3C-silicon carbide in F-43m, cubic, Sn substitutional on Si (Sn_Si), 1e20 neutral defects per cm³ at 300 K, in the relaxation time approximation; PBEsol (partly with r2SCAN force constants) + T-matrix and Boltzmann transport (remark: the same calculation in r2SCAN missed its lab check; may not be converged in the phonon mesh; from a small supercell, whose images affect the defect strongly); upper cutoff frequency for 50% of the cumulative phonon thermal conductivity: 3.0 THz; phonon mean free path at 50% cumulative thermal conductivity: 350 nm
NbN (niobium nitride) in P-6m2, hexagonal, dissolved Mo, rich limits from the elemental reference phases or the onset of spontaneous vacancy formation, neglecting secondary compound phases; DFT (r2SCAN) (remark: this method missed its lab check); equilibrium activation energy Q for diffusion via Nb vacancies in the Nb-rich limit, measured from its lowest-energy site: 6.86 eV; Q (V_Nb mechanism, equilibrium, N-rich, from the most stable site): 4.20 eV